Calculated properties

natively oxidised molybdenum (modelled by amorphous MoO3 with 4.1 OH per square nanometre) against amorphous SiO2 with 4.1 OH per square nanometre, initial uptake of methoxo(methyl)bis(methylcyclopentadienyl)hafnium with no inhibitor, precursor at 10 Pa; transition-state theory on optB88-vdW//r²SCAN+rVV10 (no better than guessing on published processes) (remark: r2SCAN+rVV10 missed its lab check on sticking probabilities; first steps on ideal surfaces, not a film's selectivity; one patch of a glass that a learned potential made; the reference surface relaxed to a lower form; the slab has a lower form; this approach missed its lab check on selectivity; uptake on oxidised Mo is rough); log10 of the uptake rate on oxidised Mo over that on SiO2 at 150 °C: 0.0; log10 of the uptake rate on oxidised Mo over that on SiO2 at 250 °C: 0.0; log10 of the uptake rate on oxidised Mo over that on SiO2 at 350 °C: -0.1